Relaxed structures from a DFT study of an O vacancy near the interface of orthorhombic HfO2(100) on amorphous SiO2

They can include metastable forms and reference structures, such as a clean host or a free molecule. Learned potentials proposed many of the starting structures, and made any amorphous part.

A periodic cell (Hf50O173Si37, charge -1, net moment 1 μB), relaxed in r2SCAN:
260
Lattice="11.2608 0 0 0.0512 11.2991 0 0 0 25.829" pbc="T T T"
O 11.177 10.214 0.02
O 2.872 6.013 0.113
O 6.713 1.076 0.175
O 4.938 7.65 0.178
O 7.249 8.84 0.234
O 9.284 1.917 0.308
O 0.362 6.762 0.283
O 4.839 4.122 0.428
O 2.465 10.92 0.372
Hf 2.416 1.839 0.937
Hf 9.096 4.114 0.964
Hf 1.105 4.97 0.98
Hf 3.558 9.296 1.078
Hf 11.273 8.564 1.166
Hf 4.621 5.883 1.251
Hf 6.83 10.671 1.262
Hf 10.446 0.607 1.432
Hf 5.879 2.79 1.375
Hf 8.207 7.37 1.377
O 8.784 10.701 1.729
O 4.234 1.572 1.766
O 10.895 3.678 1.84
O 6.567 6.163 1.838
O 1.873 8.406 1.872
O 0.982 1.071 2.437
O 7.7 3.297 2.417
O 2.045 3.373 2.438
O 5.33 10.028 2.378
O 9.913 7.885 2.525
O 3.229 5.546 2.624
O 8.881 5.581 2.552
O 4.179 7.852 2.605
O 6.473 0.992 2.736
O 11.024 10.177 2.658
O 0.749 6.101 2.913
O 7.504 8.636 2.945
O 5.318 3.967 3.038
O 3.042 10.643 2.999
O 9.802 1.602 3.104
Hf 4.61 0.485 3.596
Hf 0.299 2.821 3.612
Hf 7.066 5.074 3.63
Hf 2.456 7.291 3.601
Hf 9.277 9.639 3.697
Hf 5.664 8.542 3.937
Hf 7.952 1.788 4.017
Hf 3.454 4.045 4.007
Hf 10.304 6.264 4.003
Hf 1.289 10.819 3.972
O 5.826 6.479 4.439
O 3.539 1.95 4.458
O 10.344 4.211 4.484
O 1.282 8.733 4.479
O 8.106 11.027 4.507
O 0.554 1.268 5.014
O 7.298 3.534 5.014
O 9.571 8.056 5.019
O 5.085 10.299 4.994
O 2.78 5.792 5.092
O 1.71 3.521 5.201
O 8.474 5.776 5.167
O 3.945 8.045 5.191
O 10.716 10.315 5.241
O 6.217 1.26 5.339
O 6.964 8.764 5.621
O 9.191 1.999 5.713
O 4.68 4.223 5.717
O 0.224 6.495 5.696
O 2.504 11.035 5.694
Hf 4.6 6.315 6.241
Hf 2.347 1.789 6.28
Hf 9.108 4.043 6.261
Hf 0.119 8.586 6.263
Hf 6.884 10.808 6.269
Hf 10.386 0.613 6.601
Hf 1.411 5.103 6.642
Hf 8.147 7.376 6.556
Hf 3.682 9.638 6.582
Hf 5.858 2.836 6.66
O 10.951 3.954 7.123
O 6.447 6.176 7.053
O 1.964 8.517 7.11
O 4.142 1.696 7.21
O 8.689 10.792 7.157
O 0.908 1.104 7.594
O 7.646 3.384 7.602
O 9.933 7.887 7.595
O 5.434 10.184 7.619
O 3.205 5.633 7.683
O 4.338 7.907 7.744
O 8.799 5.645 7.803
O 11.039 10.159 7.821
O 2.052 3.373 7.896
O 6.502 1.135 8.007
O 7.559 8.522 8.193
O 9.809 1.734 8.328
O 0.835 6.228 8.321
O 5.276 3.941 8.41
O 3.127 10.749 8.376
Hf 6.982 5.182 8.846
Hf 2.572 7.419 8.846
Hf 0.219 2.893 8.924
Hf 9.238 9.647 8.865
Hf 4.759 0.598 9.008
Hf 10.266 6.326 9.172
Hf 5.73 8.646 9.195
Hf 1.278 10.799 9.184
Hf 8.018 1.832 9.289
Hf 3.465 4.07 9.332
O 1.267 8.727 9.65
O 5.786 6.577 9.674
O 10.347 4.345 9.765
O 8.336 11.154 9.914
O 0.638 1.254 10.13
O 3.687 2.03 10.076
O 7.38 3.623 10.15
O 9.665 8.066 10.186
O 5.262 10.369 10.246
O 2.772 5.837 10.275
O 3.919 8.159 10.334
O 8.413 5.901 10.413
O 10.732 10.316 10.394
O 1.616 3.563 10.492
O 6.312 1.31 10.729
O 7.218 8.857 10.663
O 9.324 2.205 10.951
O 0.14 6.526 11.019
O 2.317 10.923 11.044
O 4.742 4.46 11.063
Hf 4.472 6.539 11.426
Hf 0.216 8.616 11.431
Hf 2.157 1.696 11.542
Hf 9.008 4.198 11.549
Hf 10.1 0.488 11.682
Hf 5.993 3.025 11.749
Hf 8.314 7.49 11.746
Hf 6.904 10.64 11.676
Hf 1.364 5.195 11.859
O 6.342 6.695 12.243
O 1.911 8.469 12.337
O 8.428 0.065 12.569
O 10.819 4.021 12.568
Hf 3.305 9.845 12.561
O 0.348 1.603 12.677
O 7.592 3.498 12.724
O 2.466 3.366 12.889
O 3.141 6.002 12.906
O 9.896 8.167 12.867
O 10.979 10.321 12.981
O 3.161 0.708 13.091
O 8.591 5.846 13.061
O 4.62 8.228 13.058
O 7.244 8.908 13.103
O 5.383 10.892 13.091
O 5.182 2.284 13.363
Si 6.125 7.818 13.469
Si 0.031 2.896 13.667
O 0.847 5.942 13.686
Si 4.62 0.87 13.828
Si 10.33 9.261 14.023
Si 7.553 5.546 14.329
Si 2.296 6.156 14.336
O 2.723 9.889 14.447
Si 2.08 3.417 14.508
O 10.162 2.332 14.687
O 6.636 6.931 14.737
O 0.305 8.664 14.865
O 9.157 9.592 15.102
O 2.618 4.801 15.178
O 2.545 7.413 15.307
Si 1.849 8.886 15.323
O 4.691 0.82 15.468
O 2.647 2.279 15.497
O 8.512 5.264 15.612
O 0.193 0.273 15.919
Si 10.614 1.645 16.086
Si 3.965 1.976 16.363
O 4.861 3.339 16.516
O 9.49 7.488 16.611
Si 9.108 9.053 16.645
O 9.219 1.303 16.812
Si 9.34 5.911 16.823
O 1.668 9.508 16.829
O 0.245 2.665 16.998
O 10.73 5.107 17.017
Si 0.466 10.536 17.165
O 7.349 3.126 17.257
O 7.647 9.257 17.383
O 10.297 9.802 17.454
Si 5.911 3.715 17.683
O 3.583 1.521 17.887
Si 8.47 2.195 17.923
Si 10.933 3.817 17.987
O 6.065 5.287 18.076
O 8.647 5.635 18.245
O 0.771 0.123 18.482
O 9.593 3.137 18.633
Si 6.949 8.972 18.845
O 7.751 1.15 18.904
O 5.436 2.94 19.02
Si 7.274 5.881 19.012
O 5.331 9.081 19.119
O 0.633 4.258 19.204
Si 4.197 1.957 19.331
O 7.234 7.455 19.27
O 1.115 6.883 19.585
O 7.646 9.985 19.892
Si 0.226 10.989 19.923
O 9.927 11.287 19.934
Si 8.297 0.124 20.018
O 0.485 9.408 19.999
O 4.748 0.663 20.113
Si 1.067 5.399 20.251
O 2.981 8.647 20.348
O 3.208 2.698 20.399
O 7.358 5.108 20.418
Si 1.424 8.211 20.477
Si 4.582 8.781 20.548
O 2.553 5.142 20.816
O 0.827 0.494 21.144
O 4.982 4.422 21.223
O 5.159 7.459 21.294
O 7.973 0.789 21.424
Si 3.468 3.966 21.406
O 0.124 5.458 21.579
O 4.923 9.941 21.631
Si 4.623 0.226 21.671
Si 6.495 4.633 21.689
O 0.932 7.911 21.994
O 7.126 3.248 22.209
O 3.173 0.512 22.251
Si 1.61 0.703 22.525
Si 7.166 1.663 22.469
O 5.675 1.05 22.585
Si 0.397 6.569 22.747
O 6.449 5.787 22.83
Si 5.428 7.052 22.844
O 3.255 3.748 23.002
O 1.315 2.167 23.146
O 4.043 6.726 23.587
O 10.314 6.694 23.629
O 1.235 10.892 23.636
O 6.146 8.258 23.683
O 8.051 1.46 23.804
O 1.587 6.223 23.77
Si 2.456 2.869 24.11
Si 2.78 6.964 24.606
O 3.286 1.745 24.899
O 2.619 8.488 25.123
Si 10.151 6.409 25.232
Si 5.87 8.694 25.199
Si 1.159 11.062 25.225
Si 7.899 1.939 25.303
O 1.863 3.577 25.494
O 10.652 4.772 25.512
O 7.402 3.435 25.648
O 5.204 10.115 25.601
O 0.594 1.228 25.747
O 8.606 5.87 25.78
O 9.658 7.963 25.809

A periodic cell (Hf50O173Si37, charge +2), relaxed in HSE06:
260
Lattice="11.2608 0 0 0.0512 11.2991 0 0 0 25.829" pbc="T T T"
O 11.192 10.2 0.001
O 6.746 1.082 0.139
O 2.889 5.996 0.07
O 0.389 6.748 0.242
O 4.964 7.65 0.196
O 7.27 8.838 0.263
O 2.47 10.904 0.348
O 9.298 1.942 0.364
O 4.855 4.121 0.437
Hf 2.418 1.815 0.916
Hf 1.12 4.957 0.939
Hf 9.107 4.117 0.972
Hf 3.567 9.272 1.032
Hf 11.273 8.539 1.134
Hf 4.617 5.878 1.235
Hf 6.823 10.681 1.229
Hf 10.451 0.58 1.409
Hf 5.891 2.784 1.361
Hf 8.213 7.349 1.361
O 8.773 10.688 1.739
O 4.239 1.572 1.764
O 10.902 3.716 1.86
O 6.558 6.155 1.857
O 1.877 8.404 1.856
O 0.959 1.066 2.418
O 7.687 3.308 2.441
O 2.037 3.355 2.447
O 5.338 10.028 2.368
O 9.905 7.881 2.507
O 3.211 5.536 2.605
O 8.865 5.58 2.571
O 4.173 7.848 2.614
O 11.017 10.155 2.639
O 6.481 0.993 2.713
O 0.734 6.123 2.917
O 7.503 8.592 2.981
O 3.036 10.653 2.991
O 9.795 1.6 3.104
O 5.303 3.955 3.056
Hf 4.604 0.479 3.561
Hf 0.274 2.811 3.59
Hf 7.035 5.074 3.623
Hf 2.434 7.272 3.567
Hf 9.251 9.627 3.663
Hf 5.653 8.525 3.923
Hf 1.279 10.798 3.927
Hf 7.94 1.789 3.995
Hf 3.431 4.027 3.984
Hf 10.284 6.258 3.987
O 3.507 1.933 4.446
O 10.325 4.209 4.513
O 5.806 6.47 4.478
O 1.28 8.717 4.487
O 8.1 11.032 4.516
O 0.537 1.239 4.975
O 9.56 8.043 5.021
O 5.072 10.287 4.981
O 7.288 3.538 5.052
O 2.754 5.775 5.089
O 1.697 3.499 5.246
O 8.441 5.789 5.186
O 3.942 8.024 5.225
O 10.695 10.297 5.215
O 6.179 1.277 5.306
O 9.153 2.007 5.739
O 4.66 4.227 5.735
O 0.191 6.479 5.724
O 6.943 8.764 5.663
O 2.478 11.009 5.686
Hf 2.316 1.733 6.221
Hf 9.075 4.056 6.244
Hf 4.55 6.291 6.24
Hf 0.104 8.561 6.221
Hf 6.838 10.815 6.227
Hf 10.34 0.584 6.524
Hf 5.839 2.842 6.631
Hf 1.374 5.086 6.648
Hf 8.106 7.377 6.551
Hf 3.65 9.598 6.566
O 10.907 3.937 7.147
O 6.394 6.201 7.111
O 1.927 8.49 7.138
O 4.114 1.725 7.169
O 8.648 10.765 7.155
O 0.821 1.127 7.522
O 9.877 7.917 7.614
O 5.395 10.17 7.597
O 7.603 3.409 7.689
O 3.15 5.622 7.698
O 8.76 5.644 7.796
O 4.267 7.918 7.844
O 11.024 10.152 7.769
O 6.504 1.121 7.938
O 1.97 3.391 8.038
O 7.512 8.491 8.333
O 3.072 10.766 8.338
O 9.746 1.701 8.383
O 0.782 6.226 8.354
O 5.232 3.908 8.489
Hf 6.906 5.202 8.846
Hf 9.221 9.674 8.818
Hf 4.711 0.595 8.879
Hf 0.136 2.83 8.87
Hf 2.513 7.366 8.864
Hf 10.18 6.379 9.136
Hf 1.227 10.76 9.099
Hf 7.926 1.87 9.258
Hf 5.681 8.618 9.251
Hf 3.411 3.99 9.394
O 5.628 6.501 9.722
O 1.239 8.719 9.661
O 10.299 4.308 9.795
O 0.722 1.23 10.008
O 3.571 1.936 9.973
O 8.31 11.194 9.959
O 9.575 8.125 10.21
O 5.179 10.398 10.166
O 7.301 3.67 10.333
O 2.737 5.795 10.33
O 8.364 5.942 10.346
O 10.702 10.331 10.305
O 3.891 8.132 10.546
O 6.221 1.381 10.575
O 1.734 3.531 10.921
O 6.972 8.916 10.942
O 11.227 6.502 11.011
O 9.103 2.206 11.125
O 2.329 10.797 11.158
O 4.627 4.226 11.254
Hf 9.033 4.284 11.426
Hf 0.115 8.605 11.399
Hf 2.188 1.536 11.475
Hf 4.412 6.355 11.512
Hf 9.867 0.367 11.603
Hf 6.671 10.853 11.631
Hf 6.043 2.991 11.845
Hf 8.204 7.532 11.799
Hf 1.237 5.318 11.941
O 6.35 6.399 12.149
O 1.804 8.056 12.249
Hf 3.304 9.377 12.297
O 0.272 1.472 12.467
O 10.785 4.007 12.489
O 8.369 11.068 12.576
O 8.753 5.803 12.933
O 9.84 8.168 12.854
O 10.94 10.285 12.864
O 3.45 1.455 13.032
O 5.006 10.572 12.967
O 7.396 3.841 13.147
O 3.059 5.628 13.103
O 6.025 1.474 13.164
O 4.59 7.76 13.172
Si 11.213 2.744 13.367
O 7.258 8.315 13.511
Si 6.086 7.264 13.56
Si 4.709 0.718 13.732
O 0.747 5.865 13.822
Si 10.281 9.281 13.969
O 1.339 3.127 14.088
Si 7.765 5.168 14.073
O 2.646 9.814 14.13
O 10.167 2.3 14.507
Si 2.191 6.035 14.486
O 6.443 6.025 14.582
O 0.265 8.698 14.803
O 9.156 9.728 15.045
O 2.503 7.419 15.241
Si 1.833 8.905 15.17
O 4.691 0.765 15.361
O 8.643 5.025 15.426
Si 1.79 3.404 15.599
O 2.357 4.882 15.684
O 0.261 0.366 15.853
Si 10.63 1.677 15.912
O 2.706 2.236 16.084
O 9.28 7.487 16.34
Si 4.187 1.796 16.506
O 5.056 3.176 16.544
Si 9.081 9.087 16.546
O 0.376 2.999 16.583
Si 9.275 5.919 16.63
O 1.734 9.617 16.645
O 9.336 1.414 16.765
O 10.762 5.318 16.921
Si 0.495 10.554 17.077
O 7.504 3.167 17.329
O 7.668 9.323 17.345
O 10.351 9.756 17.323
Si 6.031 3.681 17.737
Si 11.04 4.059 17.872
O 4.026 1.222 18.009
Si 8.64 2.25 17.955
O 6.069 5.266 18.064
O 8.608 5.612 18.052
O 0.745 0.18 18.379
O 9.863 3.179 18.5
Si 7.032 9.006 18.837
Si 7.306 5.891 18.948
O 8.043 1.192 18.97
O 0.829 4.385 19.015
O 5.627 2.906 19.081
O 7.312 7.465 19.168
O 5.441 9.135 19.205
Si 4.474 1.848 19.449
O 1.368 6.91 19.559
O 0.703 9.418 19.821
O 7.821 9.98 19.842
Si 0.389 10.983 19.88
Si 8.472 0.097 20.082
O 10.098 11.236 20.083
Si 1.238 5.434 20.2
O 5.074 0.659 20.322
O 3.385 2.605 20.395
O 7.443 5.121 20.35
Si 1.567 8.243 20.467
O 3.119 8.691 20.48
Si 4.721 8.798 20.644
O 2.667 5.034 20.776
O 1.103 0.445 21.057
O 5.09 4.387 21.228
O 5.29 7.438 21.316
Si 3.59 3.891 21.402
O 8.042 0.707 21.475
O 0.23 5.492 21.475
Si 6.614 4.61 21.644
O 5.087 9.907 21.769
Si 4.812 0.192 21.855
O 0.902 7.962 21.92
O 7.256 3.211 22.109
O 3.332 0.484 22.345
Si 1.751 0.663 22.51
Si 7.3 1.655 22.504
Si 0.436 6.594 22.678
O 5.837 1.025 22.787
O 6.571 5.74 22.806
Si 5.54 6.996 22.858
O 3.339 3.703 22.992
O 1.404 2.127 23.105
O 10.366 6.644 23.588
O 4.147 6.684 23.598
O 1.285 10.875 23.606
O 1.658 6.277 23.673
O 6.25 8.185 23.722
O 8.225 1.542 23.819
Si 2.507 2.847 24.093
Si 2.845 6.951 24.56
O 3.318 1.738 24.918
O 2.688 8.469 25.096
Si 10.174 6.389 25.197
Si 5.911 8.67 25.202
Si 1.169 11.049 25.192
Si 7.945 1.959 25.312
O 1.875 3.558 25.468
O 10.661 4.758 25.51
O 5.239 10.095 25.58
O 0.599 1.207 25.726
O 7.418 3.439 25.672
O 8.628 5.859 25.782
O 9.674 7.934 25.782

A periodic cell (Hf50O173Si37, charge +1, net moment 1 μB), relaxed in HSE06:
260
Lattice="11.2608 0 0 0.0512 11.2991 0 0 0 25.829" pbc="T T T"
O 9.653 7.967 0.011
O 11.175 10.22 0.037
O 6.727 1.076 0.148
O 2.875 6.007 0.156
O 4.944 7.644 0.207
O 9.283 1.909 0.302
O 0.344 6.755 0.324
O 7.246 8.834 0.26
O 4.87 4.135 0.444
O 2.458 10.913 0.378
Hf 2.417 1.829 0.933
Hf 1.095 4.949 0.942
Hf 9.089 4.11 0.952
Hf 3.557 9.284 1.066
Hf 11.266 8.566 1.179
Hf 6.82 10.678 1.243
Hf 4.627 5.879 1.269
Hf 10.437 0.602 1.425
Hf 5.896 2.783 1.36
Hf 8.206 7.372 1.397
O 4.238 1.588 1.779
O 8.77 10.696 1.751
O 10.88 3.696 1.851
O 6.56 6.177 1.882
O 1.866 8.422 1.897
O 0.959 1.084 2.444
O 7.69 3.315 2.427
O 2.034 3.386 2.438
O 5.336 10.046 2.391
O 9.906 7.895 2.55
O 8.869 5.585 2.576
O 4.169 7.874 2.633
O 6.483 1.005 2.722
O 3.251 5.558 2.664
O 11.011 10.181 2.668
O 0.746 6.11 2.947
O 7.499 8.624 2.99
O 3.037 10.671 3.016
O 9.789 1.613 3.112
O 5.318 3.96 3.059
Hf 4.61 0.497 3.581
Hf 0.283 2.827 3.597
Hf 7.045 5.082 3.636
Hf 2.435 7.284 3.594
Hf 9.256 9.648 3.694
Hf 5.652 8.545 3.945
Hf 7.941 1.8 4.008
Hf 3.444 4.041 4.005
Hf 10.287 6.269 4.001
Hf 1.28 10.823 3.959
O 3.508 1.948 4.46
O 10.329 4.215 4.521
O 5.82 6.487 4.486
O 1.279 8.739 4.505
O 8.096 11.048 4.53
O 0.538 1.27 5.01
O 9.559 8.065 5.043
O 5.073 10.306 5.003
O 7.3 3.548 5.057
O 2.763 5.793 5.115
O 1.697 3.523 5.223
O 8.455 5.798 5.195
O 3.948 8.041 5.235
O 10.698 10.325 5.242
O 6.185 1.288 5.314
O 4.673 4.237 5.738
O 0.192 6.499 5.727
O 6.948 8.781 5.674
O 2.476 11.031 5.711
O 9.157 2.014 5.754
Hf 2.32 1.773 6.247
Hf 0.104 8.584 6.241
Hf 9.097 4.062 6.262
Hf 4.569 6.31 6.252
Hf 6.851 10.834 6.251
Hf 10.356 0.614 6.574
Hf 5.856 2.852 6.644
Hf 1.382 5.106 6.641
Hf 8.117 7.391 6.563
Hf 3.654 9.621 6.582
O 6.416 6.204 7.109
O 1.936 8.499 7.136
O 4.133 1.726 7.176
O 10.925 3.95 7.165
O 8.664 10.784 7.169
O 0.853 1.134 7.575
O 9.89 7.926 7.626
O 5.407 10.185 7.617
O 7.627 3.417 7.697
O 3.166 5.63 7.693
O 8.776 5.657 7.8
O 4.283 7.929 7.837
O 11.034 10.169 7.796
O 6.516 1.137 7.949
O 2.014 3.378 7.938
O 7.528 8.51 8.326
O 9.775 1.727 8.409
O 0.796 6.23 8.351
O 3.085 10.765 8.358
O 5.26 3.923 8.466
Hf 9.231 9.683 8.841
Hf 4.723 0.61 8.906
Hf 0.207 2.866 8.915
Hf 6.944 5.202 8.852
Hf 2.521 7.39 8.861
Hf 1.241 10.785 9.134
Hf 10.196 6.381 9.153
Hf 5.7 8.644 9.247
Hf 7.955 1.879 9.278
Hf 3.423 4.014 9.33
O 5.668 6.526 9.688
O 1.258 8.743 9.667
O 10.288 4.316 9.803
O 8.301 11.202 9.949
O 3.553 1.955 9.956
O 0.659 1.22 10.082
O 9.59 8.123 10.213
O 5.187 10.407 10.192
O 2.761 5.798 10.275
O 10.704 10.33 10.334
O 7.294 3.675 10.352
O 8.386 5.94 10.358
O 3.898 8.153 10.51
O 6.215 1.393 10.582
O 1.624 3.532 10.634
O 7.004 8.92 10.931
O 11.28 6.52 11
O 9.104 2.205 11.136
O 2.355 10.876 11.149
O 4.611 4.221 11.213
Hf 4.455 6.386 11.446
Hf 0.134 8.618 11.419
Hf 2.184 1.602 11.486
Hf 9.04 4.27 11.457
Hf 9.949 0.402 11.641
Hf 6.735 10.866 11.628
Hf 8.235 7.531 11.809
Hf 6.023 2.989 11.867
Hf 1.261 5.268 11.876
O 6.375 6.395 12.132
O 1.836 8.185 12.264
Hf 3.356 9.443 12.276
O 10.801 4.006 12.501
O 0.287 1.493 12.569
O 8.429 11.075 12.572
O 3.065 5.765 12.899
O 8.766 5.8 12.946
O 9.879 8.162 12.864
O 10.957 10.29 12.893
O 3.566 1.398 12.957
O 5.105 10.536 12.987
O 7.399 3.844 13.142
O 4.627 7.787 13.125
O 6.111 1.445 13.176
O 1.801 3.336 13.333
Si 0.212 2.859 13.403
Si 6.106 7.265 13.54
O 7.286 8.308 13.5
Si 4.799 0.678 13.742
O 0.804 5.922 13.743
Si 10.322 9.266 13.997
Si 7.778 5.16 14.088
O 2.714 9.899 14.116
Si 2.267 6.151 14.339
Si 2.989 3.506 14.529
O 6.453 6.03 14.57
O 10.861 2.63 14.827
O 0.343 8.719 14.792
Si 1.908 8.96 15.14
O 9.195 9.606 15.102
O 2.592 7.483 15.156
O 2.734 4.908 15.285
O 4.701 0.741 15.368
O 8.646 4.971 15.426
O 2.691 2.309 15.579
O 0.302 0.286 15.958
Si 10.916 1.739 16.178
Si 4.013 1.822 16.387
O 9.454 7.345 16.375
O 4.914 3.189 16.501
O 9.374 1.528 16.593
Si 9.183 8.933 16.595
Si 9.341 5.767 16.671
O 1.83 9.566 16.652
O 10.731 5.015 17.012
Si 0.565 10.457 17.125
O 7.371 3.079 17.226
O 0.444 2.618 17.276
O 7.762 9.146 17.394
O 10.442 9.62 17.37
Si 5.934 3.622 17.691
Si 8.556 2.18 17.82
O 3.659 1.349 17.89
O 8.541 5.576 18.04
Si 10.964 3.809 18.084
O 6.011 5.193 18.084
O 0.911 11.275 18.477
O 9.594 3.121 18.643
O 7.915 0.995 18.691
Si 7.039 8.912 18.86
O 5.482 2.806 19.001
Si 7.261 5.815 18.953
O 5.426 9.062 19.148
Si 4.231 1.854 19.341
O 0.589 4.308 19.309
O 7.262 7.379 19.262
O 1.212 6.88 19.652
Si 8.384 0.097 19.945
O 7.763 9.937 19.876
Si 0.301 10.928 19.933
O 10.017 11.286 19.945
O 4.76 0.58 20.146
O 0.494 9.35 20.069
Si 1.107 5.415 20.333
O 3.248 2.645 20.37
O 7.397 5.045 20.358
O 3.039 8.696 20.351
Si 1.504 8.21 20.534
Si 4.642 8.774 20.563
O 2.583 5.08 20.86
O 0.944 0.447 21.122
O 5.028 4.357 21.187
O 7.981 0.865 21.279
O 5.155 7.43 21.31
Si 3.518 3.902 21.394
Si 6.537 4.608 21.65
O 0.157 5.497 21.645
Si 4.679 0.178 21.714
O 5.001 9.9 21.674
O 1.057 7.912 22.066
O 7.176 3.248 22.215
O 3.241 0.466 22.325
Si 7.223 1.66 22.42
Si 1.668 0.662 22.53
O 5.748 1.024 22.577
O 6.475 5.765 22.785
Si 0.441 6.599 22.802
Si 5.448 7.018 22.849
O 3.319 3.68 22.992
O 1.359 2.127 23.143
O 4.078 6.691 23.627
O 1.244 10.872 23.645
O 10.348 6.748 23.664
O 6.168 8.209 23.709
O 8.099 1.436 23.766
O 1.604 6.205 23.838
Si 2.488 2.841 24.101
Si 2.814 6.945 24.634
O 3.306 1.738 24.93
Si 10.149 6.422 25.249
O 2.646 8.467 25.151
Si 5.878 8.671 25.208
Si 1.156 11.059 25.226
Si 7.916 1.927 25.26
O 1.87 3.563 25.477
O 10.641 4.775 25.508
O 7.42 3.419 25.633
O 5.212 10.094 25.606
O 0.596 1.222 25.756
O 8.608 5.879 25.807
